r2SCAN+D3(BJ) predicts that Nb2MoTe6 in C2/m (-1% biaxial strain in the (100) plane) (remark: doubtful) has a density of electronic states g(E) within roughly 0.2 eV on either side of the Fermi level of 0.315 states/eV per atom. PBEsol gives cubic Ir3Si in Fm-3m a density of electronic states g(E) within roughly 0.2 eV on either side of the Fermi level of 1.564 states/eV per atom and an average electron speed at the Fermi level of 2.135 10⁵ m/s. PBEsol predicts that MnIr2Al3 in P4/mmm (-1.2% biaxial strain in the (110) plane) has a density of electronic states g(E) within roughly 0.2 eV on either side of the Fermi level of 0.440 states/eV per atom, a spin polarization near the Fermi level of -72.14 %, a largest single-site spin moment (m_max) of 1.525 μ_B, a strain energy of 4.996 meV/atom and a direction-averaged in-plane stress σip (positive for tension) of -5.061 GPa. MS0 gives TaNbC2 in P-6m2 a density of electronic states g(E) within roughly 0.2 eV on either side of the Fermi level of 0.372 states/eV per atom. PBEsol gives orthorhombic CdInPdPt in Pmmm a density of electronic states g(E) within roughly 0.2 eV on either side of the Fermi level of 0.396 states/eV per atom. HSE06+D3(BJ) predicts that trigonal Se3SnTe3Ti2 in P3m1 has a density of electronic states g(E) within roughly 0.2 eV on either side of the Fermi level of 0.208 states/eV per atom. r2SCAN+SOC predicts that cubic CuIr7 in Fm-3m has a density of electronic states g(E) within roughly 0.2 eV on either side of the Fermi level of 1.164 states/eV per atom. r²SCAN gives AlB2-type TaB2 in P6/mmm (+3% biaxial strain in the (10-10) plane, other dimensions held) a density of electronic states g(E) within roughly 0.2 eV on either side of the Fermi level of 0.359 states/eV per atom, an average electron speed at the Fermi level of 8.411 10⁵ m/s, a strain energy of 35.30 meV/atom and a direction-averaged in-plane stress σip (positive for tension) of 19.24 GPa. MS2 predicts that hexagonal Pd2Te in P6_3/mmc has a density of electronic states g(E) within roughly 0.2 eV on either side of the Fermi level of 0.597 states/eV per atom. HLE17 gives orthorhombic AgCu3Si4Zr2 in C222 a density of electronic states g(E) within roughly 0.2 eV on either side of the Fermi level of 0.271 states/eV per atom. MN12-SX gives MoRh in P4/mmm (-2.4% biaxial strain in the (001) plane) a density of electronic states g(E) within roughly 0.2 eV on either side of the Fermi level of 0.377 states/eV per atom and an average electron speed at the Fermi level of 9.963 10⁵ m/s. OFR2 predicts that L11 silver antimony ditelluride has a density of electronic states g(E) within roughly 0.2 eV on either side of the Fermi level of 0.254 states/eV per atom, an average electron speed at the Fermi level of 6.387 10⁵ m/s and a relative energy E_rel (reference: Cmmm structure) of -88.10 meV/atom. HSE06+D3(BJ) predicts that 1T-vanadium(IV) sulfide in P-3m1 has a density of electronic states g(E) within roughly 0.2 eV on either side of the Fermi level of 0.447 states/eV per atom. EV93 predicts that FePd2Se2 in Ibam (-2.4% uniaxial strain along [010]) has a density of electronic states g(E) within roughly 0.2 eV on either side of the Fermi level of 0.461 states/eV per atom, a spin polarization near the Fermi level of -17.60 % and a largest single-site spin moment (m_max) of 0.628 μ_B. AM05 predicts that monoclinic As2PSbSi2Sn2 in C2 has a density of electronic states g(E) within roughly 0.2 eV on either side of the Fermi level of 0.174 states/eV per atom. r²SCAN gives orthorhombic Ag2IrMo2Pt3 in Pmm2 (ε = -3% along [001], all other strain components zero) a density of electronic states g(E) within roughly 0.2 eV on either side of the Fermi level of 0.846 states/eV per atom, a strain energy of 16.36 meV/atom and a uniaxial stress (tension positive) of -12.03 GPa. r²SCAN gives tetragonal CuIn3Lu4 in P4/mmm ((001) plane strained biaxially by +1.6%) (remark: doubtful) a density of electronic states g(E) within roughly 0.2 eV on either side of the Fermi level of 0.594 states/eV per atom and a strain energy of 2.753 meV/atom. MVS predicts that hexagonal GaHfNi in P-62m (+3% biaxial strain in (0001), no Poisson relaxation) has a density of electronic states g(E) within roughly 0.2 eV on either side of the Fermi level of 0.280 states/eV per atom. MS-PBEl predicts that cubic molybdenum(III) chloride (MoCl3) in Pm-3m (external pressure of 1 GPa) has a density of electronic states g(E) within roughly 0.2 eV on either side of the Fermi level of 1.150 states/eV per atom and an average electron speed at the Fermi level of 3.574 10⁵ m/s. LDA gives rhombohedral AgCl6Cu in R-3 (external pressure of 3 GPa) a density of electronic states g(E) within roughly 0.2 eV on either side of the Fermi level of 1.035 states/eV per atom. HSE06 gives tetragonal Ag3Al3Co2 in P4/mmm (external pressure of 10 GPa) a density of electronic states g(E) within roughly 0.2 eV on either side of the Fermi level of 0.252 states/eV per atom, a spin polarization near the Fermi level of -13.92 % and a largest single-site spin moment (m_max) of 1.493 μ_B. PBEsol predicts that orthorhombic AgCu2 in Cmcm has a density of electronic states g(E) within roughly 0.2 eV on either side of the Fermi level of 0.313 states/eV per atom, a G_Hill of 32.70 GPa, a modulus of elasticity (Hill average) of 91.14 GPa, a Poisson's ratio (Hill) of 0.394, a longitudinal sound velocity vl (polycrystalline) of 4.350 km s⁻¹ and a vt (polycrystal) of 1.821 km s⁻¹. HSE06 gives WCu2Zn in P4/mmm a density of electronic states g(E) within roughly 0.2 eV on either side of the Fermi level of 0.308 states/eV per atom, a G_Hill of 75.16 GPa, a modulus of elasticity (Hill average) of 195.9 GPa, an elastic constant C11 of 324.6 GPa, an elastic constant C12 of 86.44 GPa and an elastic constant C13 of 126.1 GPa. PBEsol gives hexagonal Cu3Sn in P6_3/mmc (+3% [0001]/[11-20] shear strain) (remark: doubtful) a density of electronic states g(E) within roughly 0.2 eV on either side of the Fermi level of 0.285 states/eV per atom. PBEsol predicts that orthorhombic Cu3O5Sr2 in Cmmm ((010) plane strained biaxially by -1%) has a density of electronic states g(E) within roughly 0.2 eV on either side of the Fermi level of 0.311 states/eV per atom, a strain energy of 1.419 meV/atom and a direction-averaged in-plane stress σip (positive for tension) of -1.717 GPa. PBEsol gives hexagonal AsAuC2Ta4 in P-6m2 (+1.6% biaxial strain in (0001), no Poisson relaxation) a density of electronic states g(E) within roughly 0.2 eV on either side of the Fermi level of 0.349 states/eV per atom, a strain energy of 10.77 meV/atom and a direction-averaged in-plane stress σip (positive for tension) of 7.525 GPa. vdW-DF3-opt2 predicts that SrRuO3 in P63mc (at 20 GPa) has a density of electronic states g(E) within roughly 0.2 eV on either side of the Fermi level of 0.673 states/eV per atom. TM predicts that tetragonal FeMnS2 in P-4m2 ((001) plane strained biaxially by -1%) (remark: not the ground state; doubtful) has a density of electronic states g(E) within roughly 0.2 eV on either side of the Fermi level of 0.446 states/eV per atom, an average electron speed at the Fermi level of 1.139 10⁵ m/s, a spin polarization near the Fermi level of 41.67 % and a largest single-site spin moment (m_max) of 2.896 μ_B. r2SCAN+SOC predicts that tetragonal La2Pt4Si3Ta in P-4m2 has a density of electronic states g(E) within roughly 0.2 eV on either side of the Fermi level of 0.587 states/eV per atom. HSE06 predicts that TiZrTaSe6 in P3m1 (+3% biaxial strain in the (0001) plane) has a density of electronic states g(E) within roughly 0.2 eV on either side of the Fermi level of 0.330 states/eV per atom. PBEsol gives tetragonal Mn5WZr4 in P4/mmm a density of electronic states g(E) within roughly 0.2 eV on either side of the Fermi level of 0.900 states/eV per atom, a spin polarization near the Fermi level of -33.42 %, a G_Hill of 64.14 GPa, a modulus of elasticity (Hill average) of 172.3 GPa, an elastic constant C11 of 336.2 GPa and an elastic constant C12 of 117.7 GPa. HSEsol predicts that hexagonal AsSc6Sn2 in P-62m has a density of electronic states g(E) within roughly 0.2 eV on either side of the Fermi level of 0.643 states/eV per atom.